Computed values

crystal	symmetry	system	method	remark	result
ZnInPS	R3m	V_Zn	r2SCAN with HSE06 band edges	further charges may be stable	zero-phonon line for electron capture in charge state -1 0.97 eV; lattice relaxation energy for electron capture by the -1 charge state 0.56 eV; ⟨ħω⟩ (e⁻ capture, initial q = -1) 19 meV; lower bound to the Huang-Rhys S factor for electron capture at a centre in charge state -1 30.3; classical ΔE_b for nonradiative electron capture at charge -1 0.07 eV
perovskite YGaO3	Pnma	Cl_O, 8d: 0.2, 0.55, 0.7	HSE06 hybrid DFT	further charges may be stable	(0/1+) charge transition level above the VBM 5.80 eV; (0/1+) charge transition level below the CBM 0.02 eV
CuCrO4	Imma	-	r2SCAN+rVV10	-	calculated band-gap energy 0.9 eV
V3Sn(010) slab	Cmcm	outermost layer VSn, subsurface 2 V	r2SCAN meta-GGA	-	specific surface energy 1.6 J m⁻²
EuAuIn	Pnma	V_Eu⁰, Eu-rich chemical potentials	r2SCAN meta-GGA	-	defect formation energy without geometry optimisation 2.69 eV; change in total magnetization 7.1 μ_B
La3Pd5Si(010) slab	Imma	outermost layer half a plane of Pd, subsurface LaPdSi	r2SCAN meta-GGA	-	workfunction 4.1 eV
C24H22Na2O12P4(010) slab	P-1	outermost layer O (out of CO), subsurface H, from the bulk band edges	r2SCAN+rVV10	-	CBM depth below vacuum 3.7 eV
normal spinel Mg2TiO4	Fd-3m	F_O	r2SCAN with HSE06 band edges	-	no. of unpaired e⁻ (charge +1) 0.00; no. of unpaired e⁻ (charge 0) 1; no. of unpaired e⁻ (charge -1) 0.00